First-principles data

According to HSE06 on r2SCAN+rVV10 geometries, vacancy-compensated layered hexagonal Al0.67Sc0.33N (buckling fixed at zero, 12.5 cation% Ca, 4.17% of N sites vacant) (zero stress, one Al26Sc16Ca6N46 special quasirandom structure (SQS)) (remark: not checked against measurements) has a valence-band-edge shift from the wurtzite phase, referenced to the anions of 0.64 eV and a shift of the conduction band minimum from its wurtzite-phase value, referenced to the anions of 0.02 eV.